Computed values

PbSiAs2 (R3m) / PBE / D(E) averaged from about 0.2 eV below to about 0.2 eV above EF: 0.436 states/eV per atom
BiScNa2Sb (P4/nmm), (001) in-plane biaxial strain of +2.4% / PBE / D(E) averaged from about 0.2 eV below to about 0.2 eV above EF: 0.862 states/eV per atom
Ni3Pd2RuFe2 (Pmm2) / LAK / D(E) averaged from about 0.2 eV below to about 0.2 eV above EF: 0.481 states/eV per atom / spin polarization ratio near the Fermi energy: -40.04 % / max. atomic spin moment ms: 3.372 μB
Sr4Bi2PN (Amm2) / LDA+SOC (remark: doubtful) / D(E) averaged from about 0.2 eV below to about 0.2 eV above EF: 0.340 states/eV per atom
Cd3AgAu3Co (P4mm), -2.4% uniaxial deformation along [001], cell otherwise fixed / PBEsol / D(E) averaged from about 0.2 eV below to about 0.2 eV above EF: 0.552 states/eV per atom / spin polarization ratio near the Fermi energy: -48.28 % / max. atomic spin moment ms: 1.466 μB
MnPtNi6 (Fm-3m), +0.75% uniaxial strain along [001] / PBEsol / D(E) averaged from about 0.2 eV below to about 0.2 eV above EF: 1.228 states/eV per atom / max. atomic spin moment ms: 3.430 μB / strain energy per atom: 0.331 meV/atom / σ (uniaxial, tension positive): 1.301 GPa
CrHfN2 (P3m1), at the lattice parameters of HfWN2 / PBEsol / D(E) averaged from about 0.2 eV below to about 0.2 eV above EF: 0.717 states/eV per atom / mean Fermi speed: 2.541 10⁵ m/s / spin polarization ratio near the Fermi energy: -24.28 % / max. atomic spin moment ms: 2.210 μB
TaP (P-6m2) / LDA (VWN) / D(E) averaged from about 0.2 eV below to about 0.2 eV above EF: 0.158 states/eV per atom / mean Fermi speed: 4.122 10⁵ m/s
Nb2CO2, two-dimensional (2D) nanosheet, +2% equibiaxial in-plane strain / PW91 / D(E) averaged from about 0.2 eV below to about 0.2 eV above EF: 0.199 states/eV per atom
Ta (Im-3m) / PBE / D(E) averaged from about 0.2 eV below to about 0.2 eV above EF: 1.354 states/eV per atom / mean Fermi speed: 5.861 10⁵ m/s
B2 CoAl (Pm-3m), -1% uniaxial strain along [111] / PBE / D(E) averaged from about 0.2 eV below to about 0.2 eV above EF: 0.441 states/eV per atom / mean Fermi speed: 3.099 10⁵ m/s / strain energy per atom: 1.301 meV/atom / σ (uniaxial, tension positive): -3.538 GPa
InAuSSe (R3m) / PBEsol / D(E) averaged from about 0.2 eV below to about 0.2 eV above EF: 0.457 states/eV per atom / mean Fermi speed: 5.674 10⁵ m/s
simple cubic Bi / WC / D(E) averaged from about 0.2 eV below to about 0.2 eV above EF: 0.554 states/eV per atom / mean Fermi speed: 16.67 10⁵ m/s
Zr2NbN3 (P-6m2) / LAK / D(E) averaged from about 0.2 eV below to about 0.2 eV above EF: 0.567 states/eV per atom
CrMoN2 (P-6m2) / LDA (remark: not the ground state) / D(E) averaged from about 0.2 eV below to about 0.2 eV above EF: 0.717 states/eV per atom / mean Fermi speed: 2.713 10⁵ m/s / spin polarization ratio near the Fermi energy: 33.55 % / max. atomic spin moment ms: 0.742 μB
LuTe (Fm-3m), at the lattice parameters of LuSe / PBE / D(E) averaged from about 0.2 eV below to about 0.2 eV above EF: 0.407 states/eV per atom / mean Fermi speed: 9.892 10⁵ m/s / polycrystalline shear modulus in the Voigt-Reuss-Hill approximation: 38.80 GPa / isotropic Young's modulus in the Voigt–Reuss–Hill (VRH) scheme: 107.2 GPa / C11: 392.4 GPa / C12: 30.65 GPa
Au (Fm-3m) / PBE+D3 / D(E) averaged from about 0.2 eV below to about 0.2 eV above EF: 0.283 states/eV per atom / mean Fermi speed: 13.44 10⁵ m/s / Drude plasma energy ħω_p averaged over directions: 8.946 eV / directionally averaged resistivity–mean free path product: 8.405 10⁻¹⁶ Ω m² [experiment: plasma energy 8.83 eV (optical constants)]
TaWSSe3 (P3m1) / LDA / D(E) averaged from about 0.2 eV below to about 0.2 eV above EF: 0.438 states/eV per atom
Nb2AsP (Imm2), +2% biaxial strain in the (001) plane / AM05 (remark: doubtful) / D(E) averaged from about 0.2 eV below to about 0.2 eV above EF: 0.170 states/eV per atom
NiPt2TiSi4 (Pm), (010) in-plane biaxial strain of -1% / PBEsol / D(E) averaged from about 0.2 eV below to about 0.2 eV above EF: 0.564 states/eV per atom / strain energy per atom: 1.697 meV/atom / average in-plane stress (tensile positive): -1.866 GPa
B2 CdAu, (001) in-plane biaxial strain of +1.6% / revPBE / D(E) averaged from about 0.2 eV below to about 0.2 eV above EF: 0.251 states/eV per atom / mean Fermi speed: 15.07 10⁵ m/s / strain energy per atom: 2.949 meV/atom / average in-plane stress (tensile positive): 1.055 GPa
Zr3C2 (P63/mmc), at 4 GPa / PBEsol / D(E) averaged from about 0.2 eV below to about 0.2 eV above EF: 0.214 states/eV per atom
Hf3Ta3C4 (P3m1) / r2SCAN+rVV10 / D(E) averaged from about 0.2 eV below to about 0.2 eV above EF: 0.413 states/eV per atom
AuCoNbY (Amm2), +0.75% axial strain in the [001] direction / LDA / D(E) averaged from about 0.2 eV below to about 0.2 eV above EF: 0.534 states/eV per atom / mean Fermi speed: 3.434 10⁵ m/s
TiGeSi (C2/c), -0.8% biaxial strain in the (001) plane / PBEsol / D(E) averaged from about 0.2 eV below to about 0.2 eV above EF: 0.361 states/eV per atom / strain energy per atom: 2.322 meV/atom / average in-plane stress (tensile positive): -2.603 GPa
Sc6RhTe2 (P-62m) / PBEsol / D(E) averaged from about 0.2 eV below to about 0.2 eV above EF: 1.119 states/eV per atom
MoTi4CN4 (Imm2) / PBE / D(E) averaged from about 0.2 eV below to about 0.2 eV above EF: 0.460 states/eV per atom
Sn2Co2CuAg3 (P-4m2) / LDA / D(E) averaged from about 0.2 eV below to about 0.2 eV above EF: 0.742 states/eV per atom / spin polarization ratio near the Fermi energy: -4.37 % / max. atomic spin moment ms: 0.211 μB
1T-FeCl2 (P-3m1), -3% biaxial strain in the (0001) plane, other dimensions held / LDA / D(E) averaged from about 0.2 eV below to about 0.2 eV above EF: 0.713 states/eV per atom / mean Fermi speed: 1.646 10⁵ m/s / spin polarization ratio near the Fermi energy: -100 % / max. atomic spin moment ms: 3.457 μB [experiment: unstrained FeCl2 (rhombohedral, R-3m): ordered moment 4.5 μB (for Fe, neutron diffraction)]
InPt4La (F-43m), +1% equibiaxial strain in (001), other strain components zero / PW91 / D(E) averaged from about 0.2 eV below to about 0.2 eV above EF: 0.459 states/eV per atom
WTaAs2 (Pmm2) / optB88-vdW / D(E) averaged from about 0.2 eV below to about 0.2 eV above EF: 0.438 states/eV per atom / mean Fermi speed: 4.068 10⁵ m/s
Ni3TiSi3Ge (Pm) / TPSS / D(E) averaged from about 0.2 eV below to about 0.2 eV above EF: 0.573 states/eV per atom